compound & space group & method & result \\
\hline
YRh₄P₂ & P4₂/mnm & r²SCAN & Im ε_inter at ħω = 3 eV 9.7; Im ε_inter at ħω = 5 eV 8.2 \\
ordered Zr₀.₅Ti₀.₅Si & Pmn2₁ & r²SCAN & Im ε_inter at ħω = 3 eV 13; Im ε_inter at ħω = 5 eV 12 \\
PrMgPt & P-62m & r²SCAN & Im ε_inter at ħω = 0.5 eV 76; Im ε_inter at ħω = 0.75 eV 53; Im ε_inter at ħω = 1 eV 38; Im ε_inter at ħω = 1.25 eV 27; Im ε_inter at ħω = 1.5 eV 17; Im ε_inter at ħω = 2 eV 20 \\
B2 europium monotelluride & - & r2SCAN+rVV10 & Im ε_inter at ħω = 3 eV 4.4; Im ε_inter at ħω = 5 eV 12 \\
PbFe(BO₃)₂ & R-3 & r2SCAN+U & Im ε_inter at ħω = 0.5 eV 0.00; Im ε_inter at ħω = 0.75 eV 0.00; Im ε_inter at ħω = 1 eV 0.00; Im ε_inter at ħω = 1.25 eV 0.97; Im ε_inter at ħω = 1.5 eV 4.4; Im ε_inter at ħω = 2 eV 6.3 \\
YPdB₄ & I4/mmm & r²SCAN & Im ε_inter at ħω = 0.5 eV 57; Im ε_inter at ħω = 0.75 eV 40; Im ε_inter at ħω = 1 eV 26; Im ε_inter at ħω = 1.25 eV 21; Im ε_inter at ħω = 1.5 eV 24; Im ε_inter at ħω = 2 eV 16 \\
Zr₂CuAg & P4mm & r²SCAN & Im ε_inter at ħω = 0.5 eV 9.4; Im ε_inter at ħω = 0.75 eV 11; Im ε_inter at ħω = 1 eV 19; Im ε_inter at ħω = 1.25 eV 23; Im ε_inter at ħω = 1.5 eV 27; Im ε_inter at ħω = 2 eV 27 \\
La₂IrAu & P2₁/m & r²SCAN & Im ε_inter at ħω = 0.5 eV 52; Im ε_inter at ħω = 0.75 eV 25; Im ε_inter at ħω = 1 eV 16; Im ε_inter at ħω = 1.25 eV 12; Im ε_inter at ħω = 1.5 eV 11; Im ε_inter at ħω = 2 eV 17 \\